Q: What does r²SCAN give for Ta$_3$W (0 1 1) [Immm] (outermost layer Ta, subsurface W)?
A: The E$_{vac}$ − E$_F$ is 3.7 eV.

Task: estimate the r²SCAN result for TiW$_3$N$_4$ (1 1 1) [Pm$\bar{3}$m] (outermost layer N (out of 4 N), subsurface TiW$_3$).
Answer: E$_{vac}$ − E$_F$ 5.1 eV

Task: estimate the r²SCAN result for Pd$_5$InAs (0 0 1) [P4/mmm] (outermost layer As, subsurface 2 Pd).
Answer: E$_{vac}$ − E$_F$ 5.0 eV

Q: What does r²SCAN give for NbBe$_2$ (1 1 0) [Fd$\bar{3}$m] (outermost layer half a plane of Be, subsurface NbBe)?
A: The E$_{vac}$ − E$_F$ is 4.5 eV.